First-principles data

According to DFT-PBEsol, the band of the skeletal bend at CH bonded to two C and Ir (mixed with the antisymmetric Ir-C stretch of CH bonded to two C and Ir; the 2nd highest in wavenumber of 4 such; 2 modes per cell) at the reacting site after the step O-H* + Ir(MeCp)(chd) → O-Ir(chd)* + MeCpH (chd = 1,3-cyclohexadiene) on SiO2(101) (α-cristobalite, 4.9 single silanols/nm²) (computational cell 1.6 nm² in area) (remark: such values missed their lab check in r2SCAN+rVV10; the product may have lower forms; less sure, as it couples to atoms that were held) has a mean harmonic wavenumber weighted by IR intensity of 609 cm⁻¹.